Calculated properties

Within PBEsol, a Ni_{Si} center in 4H-silicon carbide (space group P63mc, hexagonal) (4H structure, defect on Si_h with net charge -1 and 3 unpaired electrons) (remark: its small supercell probably lowers the symmetry; from a small supercell, whose images affect the defect strongly) is found to have a distance from Ni to C (the 3 nearest C) of 1.96 Å, a stretching force constant between Ni and C (the 3 nearest C) of 6.7 eV/Å², a distance from Ni to C (the 4th nearest C) of 1.97 Å and a stretching force constant between Ni and C (the 4th nearest C) of 6.4 eV/Å².
the 8-formula-unit cell of brookite TiO2 with 5 Zr substituted for Ti (single SQS, relaxed to zero stress) was studied in LDA (remark: the same calculation in r2SCAN+rVV10 missed its lab check; these methods wrongly put other TiO2 phases below rutile; the brookite cell's phonons weren't tested), where its energy relative to the rutile phase equals -37.4 meV per formula unit.
Within LAK on r2SCAN geometries, an O atom (bonded to 2 Ga and 1 Zn; 3.84 Å from the defect) at an O vacancy (charge 0; the missing O was bonded to 1 In, 1 Ga and 1 Zn; nearest metals In at 1.7 Å, Ga at 1.7 Å, Zn at 2.4 Å, Ga at 3.0 Å and Zn at 3.7 Å) in InGaZnO4 in a low-density amorphous state at 4.75 g/cm³ (remark: such values missed their lab check; a learned potential made the glass) is found to have a quadrupole coupling C_Q of ¹⁷O of 4.36 MHz.
the Si2Cl6 + clean bixbyite Y2O3(111) system (coverage 0.52 per nm², reacted: split into Si2Cl4 (on O) and 2 × Cl (on Y), 2 Si-Cl bonds opened) was studied in rev-vdW-DF2//r2SCAN+rVV10 (remark: not checked against measurements; other products may be lower), where its reactive adsorption energy from the gas (negative if exothermic) equals -6.65 eV.
Tetraisopropoxohafnium adsorbed on a full inhibitor layer of butanethiol (bound by BuSH → C4H9S* + ½ H2; 6.1 per nm²) on Cu (111), bare (10 Pa gas pressure, 1.48 nm² cell) was studied in transition-state theory on rev-vdW-DF2//r2SCAN+rVV10 (remark: not checked against measurements; with estimated vibrations), where its log10 of the equilibrium fractional coverage by the intact molecule, ignoring reactions (250 °C) equals -10.7.
the gas-phase dissociation ZrMe(OMe)⁺ → Zr(OMe)⁺ + CH3 was studied in ωB97M-V//ωB97X-D3(BJ) (remark: not checked against measurements), where its dissociation energy at 0 K equals 2.93 eV.
Within r²SCAN, an O atom (bonded to 2 In and 1 Zn; to 1 In, 1 Ga and 1 Zn without the defect; 2.45 Å from the defect) at an O vacancy holding two H (charge 0; as two H on metals; the missing O was bonded to 2 In, 1 Ga and 1 Zn; nearest metals In at 1.8 Å, Ga at 2.1 Å, Zn at 2.4 Å, In at 2.4 Å and In at 3.4 Å) in a-InGaZnO (In:Ga:Zn = 2:3:1) (remark: not checked against measurements; a learned potential made the glass; with the core hole its sign may differ) is found to have an initial-state O 1s binding-energy shift (relative to its element's mean in the defect-free film) of -0.62 eV and an initial-state O 1s binding-energy shift (relative to the same atom without the defect) of -0.17 eV.
Within PBEsol, the (10-11) twin boundary in WC-type WC (remark: not checked against measurements) is found to have a work of separation of 6.25 J/m².
Trichloro(cyclopentadienyl)hafnium adsorbed on a full inhibitor layer of butanethiol (bound by BuSH → C4H9* + S* + ½ H2; 2.7 per nm²) on bare W(110) (1.48 nm² cell) was studied in transition-state theory on r2SCAN+rVV10 (remark: not checked against measurements; with estimated vibrations), where its Arrhenius activation energy of molecular desorption (250 °C) equals 0.66 eV, its log10 of the prefactor of molecular desorption in s⁻¹ (250 °C) equals 17.8, its log10 of the rate constant of molecular desorption in s⁻¹ (150 °C) equals 9.9, its log10 of the rate constant of molecular desorption in s⁻¹ (250 °C) equals 11.4 and its log10 of the rate constant of molecular desorption in s⁻¹ (350 °C) equals 12.4.
A Si atom (bonded to 3 H, and to 2 Ni and Si of the surface) of intact adsorbed SiH3 on pristine NiSi(010) in the Pnma setting with b as the smallest lattice parameter (areal coverage of 0.89 per square nanometer) was studied in RPBE ΔSCF on r2SCAN+rVV10 geometries (remark: its lab check passed, but had no case like this; the thin slab distorts; the surface is metastable, as it has a lower form; at best metastable, as a reacted form is lower), where its core-level Si 2p3/2 binding energy (from the Fermi level, calibrated to one measured line) equals 100.15 eV and its core-level Si 2p3/2 binding-energy shift (relative to the substrate's own line) equals 0.47 eV.
The initial uptake of MoCl5 after the inhibitor trimethoxy(propyl)silane (100 Pa; a full layer wherever it stays) on a-MoO3 (4.1 OH/nm², model of Mo native oxide) vs. a-SiO2 (4.1 OH/nm²) (at 10 Pa precursor) was studied in transition-state theory on HSE06-D3(BJ)//r2SCAN+rVV10 (no better than guessing on published processes) (remark: r2SCAN+rVV10 missed its lab check on sticking probabilities; first steps on ideal surfaces, not a film's selectivity; one patch of a glass that a learned potential made; the limits are for a further step that takes 1 s or no time; the slab has a lower form; this approach missed its lab check on selectivity; uptake on SiO2 may be too low; uptake on oxidised Mo is rough), where its lower limit of log10 of the uptake rate on oxidised Mo over that on SiO2 (250 °C) equals -4.1, its lower limit of log10 of the uptake rate on oxidised Mo over that on SiO2 (400 °C) equals -3.3, its lower limit of log10 of the uptake rate on oxidised Mo over that on SiO2 (550 °C) equals -2.7, its upper limit of log10 of the uptake rate on oxidised Mo over that on SiO2 (250 °C) equals -1.7, its upper limit of log10 of the uptake rate on oxidised Mo over that on SiO2 (400 °C) equals -1.5 and its upper limit of log10 of the uptake rate on oxidised Mo over that on SiO2 (550 °C) equals -1.2.
Within PBE0-D3(BJ)//ωB97X-D3(BJ), dissociative electron ionisation of an isolated CH4 molecule giving neutral CH3, H⁺ and 2 outgoing electrons is found to have a thermochemical threshold energy at 0 K of 17.96 eV.
The etch step (*N)SnF3 + H2O(g) → *NH + SnF3(OH)(g) (H2O breaking the last Sn-N back bond; once the site has reacted with 2 HF; Sn in place of the reacting Si atom; the site also has a dative bond to *NH; the site also has a dative bond to *NH2) on β-Si3N4(0001) with 6.0 NH2 and 6.0 NH per nm² (1.50 nm² cell) was studied in HSE06-D3(BJ)//r2SCAN+rVV10 (remark: not checked against measurements), where its adsorption energy before reaction (negative if bound) equals -0.53 eV, its reaction energy (from the separated reactants to the separated products) equals 1.66 eV, its reaction energy (from the separated reactants to the separated products, at the best site found) equals 1.51 eV, its reaction energy (from the separated reactants to the adsorbed products, before desorption) equals -0.83 eV and its desorption energy of the gaseous product equals 2.48 eV.
a van der Waals stack of two identically oriented BN monolayers in the Ab Bc arrangement (strain: +1% biaxial, stacking order: bottom → top, anions: uppercase) was studied in optB86b-vdW (remark: not checked against measurements; sensitive to the choice of valence shells), where its interlayer spacing between the facing atomic planes equals 3.267 Å.
Within rev-vdW-DF2//r2SCAN+rVV10, GeCl2 on α-cristobalite SiO2(101) with 4.9 single silanols per nm² (0.61 intact molecules per nm²) (remark: the same calculation in r2SCAN+rVV10 missed its lab check) is found to have an adsorption energy (negative if bound) of -0.83 eV.
Within ωB97M-V//ωB97X-D3(BJ), the CO⁺ + RuI(CO)3 + 2e⁻ fragmentation channel of gas-phase RuI(CO)4 under electron impact (remark: not checked against measurements) is found to have a thermochemical threshold energy at 0 K of 15.19 eV.
an O vacancy near the interface of SiO2 on the polar faces of 4H-SiC (0.4 Å into the amorphous SiO2 from interface 2, the C face, (000-1), of 4H-SiC against SiO2, total charge 0, reaction: Si-C + H2 → Si-H + H-C) was studied in r²SCAN (remark: one path at one site in one model; only H's modes are counted; not checked against measurements), where its zero-point correction to the forward barrier (with hydrogen) equals -0.010 eV, its zero-point correction to the forward barrier (with deuterium) equals -0.007 eV, its zero-point correction to the reverse barrier (with hydrogen) equals -0.127 eV, its zero-point correction to the reverse barrier (with deuterium) equals -0.090 eV, its zero-point correction to the reaction energy (with hydrogen) equals 0.117 eV and its zero-point correction to the reaction energy (with deuterium) equals 0.083 eV.
The etch step (*Si)GeHCl2 → *SiCl + GeHCl(g) (GeHCl leaving) on Si(111), with one H on each top Si atom (1.15 nm² cell) was studied in r2SCAN+rVV10, where its zero-point correction to the activation barrier equals -0.04 eV and its zero-point correction to the reaction energy (to the separated products) equals -0.08 eV.
Within r²SCAN, an O atom (bonded to 3 Ga; 3.18 Å from the defect) at an O vacancy (charge 0; the missing O was bonded to 3 Ga; nearest metals Ga at 1.7 Å, Ga at 1.9 Å, Ga at 3.1 Å, Ga at 3.2 Å and Ga at 3.7 Å) in Ga2O3 with an amorphous structure (remark: not checked against measurements; a learned potential made the glass; includes a lasting rearrangement of the glass; with the core hole its sign may differ) is found to have an initial-state O 1s binding-energy shift (relative to its element's mean in the defect-free film) of 0.35 eV and an initial-state O 1s binding-energy shift (relative to the same atom without the defect) of 0.16 eV.
Within PBE0-D3(BJ), gaseous GaI is found to have a dipole moment of 2.66 D, a HOMO energy of -7.06 eV, a calculated HOMO-LUMO gap of 5.15 eV, a zero-point energy of 1.3 kJ/mol, a standard entropy at 298 K of 260 J/(mol K) and a harmonic wavenumber of the strongest infrared band of 212 cm-1.
The etch step Br2(g) → Br (on 1 Ga) + Br (on 1 N) (Br2 breaking its Br-Br bond) on uncovered GaN (10-10) crystal face (cell area 0.99 nm²) was studied in r2SCAN+rVV10 (remark: charges from the smooth valence density), where its total Bader charge of the atoms that came from the gas (at the transition state) equals -0.29 e and its total Bader charge of the atoms that came from the gas (with the products adsorbed) equals -0.48 e.
Mg at the Cu(111)/bilayer graphene coincidence interface (interfacial area of 0.66 nm² per solute, 12:13 surface-cell matching, rotated 16.1°, strains of -1.5% and -1.5% applied to the graphene) was studied in rev-vdW-DF2 (remark: not checked against measurements; an idealized interface, with no sites tried inside the graphene), where its segregation energy from a substitutional site in bulk Cu (negative if bound) (most stable site) equals -0.47 eV.
Within DLPNO-CCSD(T)/CBS//B3LYP-D4 plus ωB97M-V/SMD solvation, the aqueous cleavage of the Si-Si bond of SiH(OSiH3)(SiH3)-SiH3 (a cluster model of silicon's native oxide) by F⁻ (3 additional explicit water molecules, 1 M etchant, associative mechanism) (remark: this method missed its lab check; B3LYP-D4 and ωB97M-V disagree, so the saddle may be misplaced) is found to have a Gibbs energy barrier at 25 °C (largest rise from the reactants or any minimum reached first) of 80.2 kJ/mol and a log10 of the Eyring rate per bond in s⁻¹ (25 °C, 1 mol/L of etchant) of -1.3.
Within B3LYP-D4/C-PCM, the fifth transition state in the aqueous oxidation of the Ga-As bond of GaCl2(H2O)-AsH2 (a cluster model of GaAs) by Br2 (3 further explicit waters, etchant at 1 mol/L, multistep oxidation; at this point: H transfer) is found to have a Ga-As distance (bond to the leaving group) of 2.553 Å and a magnitude of the imaginary frequency of 401 cm-1.
Within r2SCAN+rVV10 on rescaled rev-vdW-DF2 geometries, Ge in place of one Pd atom 4.5 Å below the Pd(111) surface (remark: the same calculation in rev-vdW-DF2 missed its lab check on pure metals) is found to have a substitution energy (Ge taken from solid Ge, Pd returned to solid Pd) of -1.76 eV.
Within rev-vdW-DF2//r2SCAN+rVV10, the reaction O-H* + HfCp2Me2 → O-Hf(C5H5)Me2* + CpH (HfCp2Me2 = bis(cyclopentadienyl)dimethylhafnium) at a full inhibitor layer of aniline (bound by aniline + OH* → C6H6N* + H2O; 4.2 per nm²), less one molecule per cell, on a-HfO2 with a surface OH coverage of 6.7 per nm² (surface cell area 1.19 nm²) (remark: not checked against measurements; a surface atom is drawn up, over an unknown barrier; an unconfirmed saddle; one patch of a glass that a learned potential made) is found to have a transition-state energy (relative to the separated reactants) of 1.98 eV, an activation barrier (from the adsorbed state) of 2.66 eV and a shift of the transition-state energy by the inhibitor (inhibited less uninhibited surface, each at its best site) of 1.76 eV.
one Ar atom on free-standing monolayer h-BN with a four-atom hole (one N and its three neighbours) whose 6 rim atoms each carry one H (noncovalently adsorbed) was studied in r2SCAN+rVV10, where its distance from the sheet's mid-plane equals 2.53 Å, its lateral distance from the defect's centre equals 1.49 Å, its Bader charge of Ar equals 0.00 e, its shortest distance from the guest Ar to the sheet's H equals 2.84 Å, its shortest distance from the guest Ar to the sheet's B equals 3.56 Å and its largest displacement of an atom of the sheet equals 0.03 Å.
Within B2GP-PLYP-D3(BJ)//ωB97X-D3(BJ), the removal of one oxygen atom from an isolated W(O)H2 molecule to leave WH2 (remark: not checked against measurements) is found to have a bond dissociation energy at 0 K of 7.83 eV.
Within r²SCAN, off-center H on the Rh site in rhodium aluminide (space group Pm-3m, cubic) is found to have a relaxation volume (216-site supercell) of -2.0 Å³, a distance from the defect atom to the nearest Rh atom of 1.63 Å, a displacement of the H defect atom from the center of its site of 1.35 Å and a Bader charge of the H defect atom of -0.52 e.
nitrogen incorporated in place of oxygen in an amorphous Ga-Zn-O network (Ga-to-Zn ratio of 1 to 5) (O site, original bond lengths 1.80 Å (Ga), 1.89 Å (Zn), 1.98 Å (Zn)) was studied in HSE06 (relaxed in HSE06) (remark: a learned potential made the glass; not checked against measurements, and a related check on crystals missed; the RPA puts such levels lower in energy; one site in one model), where its transition level below conduction band (+1/-1) equals 0.86 eV.
a theta-Al2O3 (100) slab model (space group C2/m, 6 cation layers, no substrate) (2 HCl adsorbed per side per 33 Å², (2×1) surface unit cell, indices of the 11.8 × 2.9 × 5.6 Å bulk cell) was studied in r2SCAN+rVV10 (remark: not checked against measurements), where its mean Bader charge of OH bound to 3 cations (at the surface) equals -0.89 e.
a palladium film strained to the in-plane lattice constant of bare TiN(100) (2-layer film) was studied in r2SCAN+rVV10, where its work function equals 5.15 eV, its shortest distance from the first layer to substrate N equals 2.07 Å, its Bader charge per atom of the first layer equals -0.14 e, its magnitude of the top layer's Hirshfeld spin moment per atom equals 0.00 μB and its top layer's d-band centre relative to the Fermi level equals -1.36 eV.